DFT results

r²SCAN run on BaSF6 (C2, No. 5) (remark: elastically unstable) finished: C46 = -9.4 GPa
r²SCAN run on La6CoRh2Au (R3, No. 146) finished: C11 = 43.3 GPa, C12 = 23.5 GPa, C13 = 23.2 GPa, C33 = 62.4 GPa, C44 = 12.5 GPa, C14 = 0.2 GPa
r²SCAN run on Sr2Pt4Al5 (Fmmm) finished: C11 = 117 GPa, C12 = 61.9 GPa, C13 = 75.0 GPa, C22 = 82.4 GPa, C23 = 91.5 GPa, C33 = 155 GPa
r²SCAN+U run on Ca2CoIrO6 (P21/c) finished: C46 = 2.0 GPa
r²SCAN run on ZrCuGa (Imm2, No. 44) finished: C11 = 235 GPa, C12 = 88.4 GPa, C13 = 78.5 GPa, C22 = 192 GPa, C23 = 94.2 GPa, C33 = 240 GPa
r²SCAN run on BaMg2Ag3 (Cmcm, No. 63) finished: C44 = 19.9 GPa, C55 = 13.6 GPa, C66 = 15.4 GPa
r²SCAN+rVV10 run on C8H10FeO4 (P-1, No. 2) finished: C45 = -0.5 GPa, C46 = -2.2 GPa, C56 = 1.6 GPa
r²SCAN run on dimolybdenum nitride (P63/mmc, No. 194) (remark: elastically unstable) finished: C11 = 371 GPa, C12 = 376 GPa, C13 = 205 GPa, C33 = 599 GPa, C44 = 92.5 GPa
r²SCAN+rVV10 run on Ba4Si2Te5Se3 (P1, No. 1) finished: C45 = 0.0 GPa, C46 = -0.1 GPa, C56 = 2.2 GPa
r²SCAN+rVV10 run on C14H10N6 (P-1, No. 2) finished: C11 = 27.3 GPa, C12 = 11.9 GPa, C13 = 8.7 GPa, C22 = 22.2 GPa, C23 = 10.6 GPa, C33 = 20.6 GPa
r²SCAN run on ordered Ga0.75Al0.25N (Pm, No. 6) finished: C46 = 0.6 GPa
r²SCAN run on SnIrS (P21/c, No. 14) finished: C46 = -22.2 GPa
r²SCAN+rVV10 run on tantalum trisulfide (C2/m, No. 12) finished: C46 = -7.7 GPa
r²SCAN run on La2Ag3Al5 (Ibam, No. 72) finished: C11 = 116 GPa, C12 = 67.2 GPa, C13 = 58.5 GPa, C22 = 125 GPa, C23 = 55.9 GPa, C33 = 125 GPa
r²SCAN run on NbFePt6 (P4/mmm, No. 123) finished: C11 = 337 GPa, C12 = 221 GPa, C13 = 210 GPa, C33 = 351 GPa, C44 = 133 GPa, C66 = 112 GPa
r²SCAN run on CuPtTeO6 (C2/c) finished: C44 = 21.9 GPa, C55 = 46.7 GPa, C66 = 77.6 GPa, C15 = 46.3 GPa, C25 = -9.7 GPa, C35 = 36.8 GPa
r²SCAN run on HfZr2Se4 (C2/m, No. 12) finished: C46 = 15.5 GPa
r²SCAN run on Cu2ZrS3 (C2/m) finished: C44 = 11.7 GPa, C55 = 28.8 GPa, C66 = 22.2 GPa, C15 = 22.2 GPa, C25 = 13.9 GPa, C35 = 16.8 GPa
r²SCAN+U run on BaTi8O16 (P-1, No. 2) finished: C24 = -30.5 GPa, C25 = 0.2 GPa, C26 = 1.5 GPa, C34 = 0.6 GPa, C35 = 0.8 GPa, C36 = 0.0 GPa
r²SCAN run on Pd5Sn (C2/m, No. 12) finished: C11 = 249 GPa, C12 = 158 GPa, C13 = 124 GPa, C22 = 214 GPa, C23 = 146 GPa, C33 = 249 GPa
r²SCAN run on NaCuTiS3 (Pnma, No. 62) finished: C11 = 55.5 GPa, C12 = 19.1 GPa, C13 = 18.4 GPa, C22 = 135 GPa, C23 = 35.2 GPa, C33 = 126 GPa
r²SCAN run on KNaSmNbO5 (P4/nmm, No. 129) finished: C11 = 199 GPa, C12 = 39.8 GPa, C13 = 48.8 GPa, C33 = 118 GPa, C44 = 32.3 GPa, C66 = 32.5 GPa
r²SCAN+U run on Mn3Cr(PO4)6 (R3) finished: C15 = 5.9 GPa
r²SCAN run on TaMnPt6 (P4/mmm) finished: C11 = 410 GPa, C12 = 139 GPa, C13 = 204 GPa, C33 = 369 GPa, C44 = 139 GPa, C66 = 74.6 GPa
r²SCAN+U run on BiCr2IrO8 (Cmmm, No. 65) finished: C44 = 119 GPa, C55 = 104 GPa, C66 = 35.6 GPa
r²SCAN run on RuGe2 (C2/m) finished: C46 = -26.1 GPa
r²SCAN run on RbSbBrF3 (P-1, No. 2) finished: C11 = 29.2 GPa, C12 = 11.5 GPa, C13 = 11.8 GPa, C22 = 25.7 GPa, C23 = 12.9 GPa, C33 = 33.1 GPa
r²SCAN+U run on Ba3Sn2MoO9 (C2/m, No. 12) finished: C11 = 282 GPa, C12 = 93.9 GPa, C13 = 107 GPa, C22 = 305 GPa, C23 = 97.0 GPa, C33 = 288 GPa
r²SCAN run on ordered Zr0.5Ti0.5Zn2 (F-43m, No. 216) finished: C11 = 207 GPa, C12 = 70.2 GPa, C44 = 76.5 GPa
r²SCAN+rVV10 run on rubidium tetrabromozincate (P21/c, No. 14) finished: C44 = 6.5 GPa, C55 = 4.6 GPa, C66 = 6.9 GPa, C15 = 0.9 GPa, C25 = -1.8 GPa, C35 = 0.6 GPa
r²SCAN run on MgPdIn2 (Cmcm, No. 63) finished: C44 = 30.4 GPa, C55 = 55.4 GPa, C66 = 33.7 GPa
r²SCAN+rVV10 run on C7H5LaO7S (P-1, No. 2) finished: C44 = 12.1 GPa, C55 = 23.5 GPa, C66 = 14.8 GPa, C14 = 5.7 GPa, C15 = 9.4 GPa, C16 = 2.4 GPa